Computed values

* Zn8Sb15IF64 (Cm, #8): HSE06 calculated energy band gap 3.95 eV
* CoSn (Pnma, #62): r2SCAN ρ 8.70 g/cm^3, crystal binding energy relative to isolated atoms 3.85 eV/atom
* Sr12GeAs3N4 (Pm, #6): r2SCAN (remark: the magnetic order is undecided) max. atomic moment 0.17 Bohr magnetons, magnetic polarization J 0.01 T, abs((N_↑ − N_↓)/(N_↑ + N_↓)) at EF 41 %, E(lowest non-FM order) − E(FM) 4 meV per magnetic atom
* Ga3Al5O12 (Cm, #8): r2SCAN magnetization M 0.00 μB/atom
* CuGe2P3 (Cc, #9): HSE06 calculated smallest valence-to-conduction band separation at the same k-point 1.09 eV; vs measured: CuGe2P3 (E1, F-43m): optical gap 0.9 eV (powder, 300 K, diffuse reflection)
* SiC (Pmc2_1, #26), ion: Cu, by: interstitial, directions: 1: r²SCAN (on a learned potential's structures, which DFT didn't relax again where its forces were small, with any size correction from that potential's own relaxations) (remark: here with no correction for the supercell's size) diffusion barrier of interstitial copper along the most favourable path 3.49 eV
* Mg3HfO2(BO3)2 (P2_1/c, #14), (101) facet: r²SCAN+rVV10 surface formation energy 1.10 J/m²
* KInGe4Se6S4 (I-4, #82): r²SCAN+rVV10 magnetization M 0.00 μB/atom
* Hf8HgGa2C4Bi4 (Pmm2, #25): r²SCAN+rVV10 ρ 11.12 g/cm^3, decomposition energy ΔEd (compound minus competing phases) 36 meV atom⁻¹, crystal binding energy relative to isolated atoms 6.01 eV/atom, DOS at EF 0.29 per eV per atom
* CTGS (Ca3Ga3TaSi2O14): r2SCAN ε(0) 23.7; vs measured: static permittivity 24.6 (langasite type, single crystal, along c, 290 K)
* RuSbAs (P21/c): r2SCAN calculated smallest valence-to-conduction band separation at the same k-point 0.69 eV
* In3BO6 (Pnma): the study of doping limits (r²SCAN, against HSE06's band edges) p-type Fermi-level pinning energy above the valence-band maximum 0.93 eV, n-type doping limit below the conduction band minimum -0.95 eV